compound  case  functional  remark  harmonic wavenumber (intensity-weighted mean) [cm-1]
α-cristobalite SiO2(101) surface with 4.9 single silanol groups per nm²  band of the Si-O stretch of OH bonded to Si (mixed with the motion of the slab's own bonds; 3 modes per cell) at the reacting site after the step Y-O-H* + HfCl4 → Y-O-HfCl3* + HCl (earlier: YCp3 binds at O-H and loses Cp as CpH, then H2O replaces the grafted group's Cp with OH, releasing CpH (twice)), simulation cell of 1.6 nm²  DFT-PBEsol  such values missed their lab check in r2SCAN+rVV10; another conformer than in r2SCAN+rVV10; one OH had gained or lost an atom beforehand, which the equation doesn't show; the product may have lower forms  897